First-principles data

triclinic C₈H₁₁Cl₂N₃O₄ in P1̄ was studied in r2SCAN+rVV10, where its density-of-states mass of conduction electrons equals 3.7 mₑ, its NC (300 K) equals 1.8e+20 cm⁻³, its energy difference between the first and second conduction bands equals 0.16 eV, its mh equals 10 mₑ, its hole DOS mass mdh equals 9.9 mₑ and its NV (300 K) equals 7.8e+20 cm⁻³.
monoclinic Sr₂V₂O₇ in C2/m was studied in r2SCAN, where its density-of-states mass of conduction electrons equals 8.1 mₑ, its NC (300 K) equals 5.7e+20 cm⁻³, its energy difference between the first and second conduction bands equals 0.00 eV, its mh equals 3.9 mₑ, its hole DOS mass mdh equals 4.0 mₑ and its NV (300 K) equals 2e+20 cm⁻³.
Within r2SCAN+U, triclinic MgZn₂Mn₃O₈ in P1 is found to have a density-of-states mass of conduction electrons of 3.2 mₑ, a NC (300 K) of 1.4e+20 cm⁻³, a ΔE to next CB (same spin) of 0.21 eV, a mh of 3.3 mₑ, a hole DOS mass mdh of 5.3 mₑ and a NV (300 K) of 3e+20 cm⁻³.
orthorhombic Al₂O₃ in Cmc2₁ was studied in r2SCAN, where its density-of-states mass of conduction electrons equals 0.46 mₑ, its NC (300 K) equals 7.7e+18 cm⁻³, its energy difference between the first and second conduction bands equals 4.31 eV, its mh equals 5.1 mₑ, its hole DOS mass mdh equals 11 mₑ and its NV (300 K) equals 9.6e+20 cm⁻³.
Within r2SCAN+U, hexagonal Ce₃(BO₃)₂Cl₃ in P6₃/m is found to have a density-of-states mass of conduction electrons of 23 mₑ, a NC (300 K) of 2.8e+21 cm⁻³, a ΔE to next CB (same spin) of 0.00 eV, an energy of the opposite-spin conduction band minimum above the CBM of 0.81 eV, a hole DOS mass mdh of 31 mₑ and a NV (300 K) of 4.2e+21 cm⁻³.
SrZnGe2O6 in C2/c was studied in r2SCAN, where its density-of-states mass of conduction electrons equals 0.38 mₑ, its NC (300 K) equals 6e+18 cm⁻³, its energy difference between the first and second conduction bands equals 2.02 eV, its mh equals 5.0 mₑ, its hole DOS mass mdh equals 7.3 mₑ and its NV (300 K) equals 4.9e+20 cm⁻³.
Within r2SCAN+U, triclinic Cu₂Mn₃V(PO₄)₆ in P1 is found to have a density-of-states mass of conduction electrons of 6.4 mₑ, a NC (300 K) of 4e+20 cm⁻³, a ΔE to next CB (same spin) of 0.50 eV, an energy of the opposite-spin conduction band minimum above the CBM of 0.42 eV, a hole DOS mass mdh of 13 mₑ and a NV (300 K) of 1.2e+21 cm⁻³.
Within r2SCAN, Rb2SrAs2O6 in C2/m is found to have a density-of-states mass of conduction electrons of 1.0 mₑ, a NC (300 K) of 2.6e+19 cm⁻³, an energy difference between the first and second conduction bands of 1.32 eV, a mh of 1.6 mₑ, a hole DOS mass mdh of 1.8 mₑ and a NV (300 K) of 6.2e+19 cm⁻³.
Within r2SCAN, trigonal K₂Al₂As₂O₇ in P3̄m1 is found to have a density-of-states mass of conduction electrons of 1.6 mₑ, a NC (300 K) of 5.1e+19 cm⁻³, an energy difference between the first and second conduction bands of 0.80 eV, a mh of 5.7 mₑ, a hole DOS mass mdh of 15 mₑ and a NV (300 K) of 1.5e+21 cm⁻³.
Within r2SCAN, gamma-Na₂B₄O₇ is found to have a density-of-states mass of conduction electrons of 0.62 mₑ, a NC (300 K) of 1.2e+19 cm⁻³, an energy difference between the first and second conduction bands of 0.51 eV, a mh of 20 mₑ, a hole DOS mass mdh of 11 mₑ and a NV (300 K) of 9.2e+20 cm⁻³.
monoclinic Li₃Tc₂O₆ in C2/m was studied in r2SCAN, where its density-of-states mass of conduction electrons equals 5.0 mₑ, its NC (300 K) equals 2.8e+20 cm⁻³, its ΔE to next CB (same spin) equals 0.99 eV, its mh equals 3.1 mₑ, its hole DOS mass mdh equals 6.7 mₑ and its NV (300 K) equals 4.3e+20 cm⁻³.
Within r2SCAN, tetragonal Na₆PoO₅ in I4mm is found to have a density-of-states mass of conduction electrons of 3.3 mₑ, a NC (300 K) of 1.5e+20 cm⁻³, an energy difference between the first and second conduction bands of 1.11 eV, a mh of 1.7 mₑ, a hole DOS mass mdh of 2.5 mₑ and a NV (300 K) of 9.8e+19 cm⁻³.